Simulation summary

Q: What does HSE06 ΔSCF on r2SCAN+rVV10 geometries give for a W atom (in F5W; bonded to 5 F, and to O of the surface) of the adsorbed product of the step O-H* + WF6 → O-WF5* + HF on (111) facet of In₂O₃ in the bixbyite structure, hydroxylated to 3.4 bridging OH per nm² (adsorption density 0.56 nm⁻²) (remark: not checked against measurements; the product may have lower forms; less sure, as electrons probably drifted into a level that the hole pulls down; less sure for a transition metal in a compound)?
A: The W 4f7/2 core-level shift with respect to W bound to 6 F atoms in gaseous WF₆ is -4.50 eV.

Task: estimate the RPBE ΔSCF on r2SCAN+rVV10 geometries result for a W atom (in F5W; bonded to 5 F, and to Al of the surface) of the adsorbed product of the step WF6 → WF5* + F* on bare Al(111) (coverage 0.91 per nm²) (remark: not checked against measurements; the product may have lower forms; less sure for a transition metal in a compound).
Answer: W 4f7/2 BE shift from W with 6 bonded F neighbors in WF₆ vapor (WF of the adsorbate-free surface added) -8.47 eV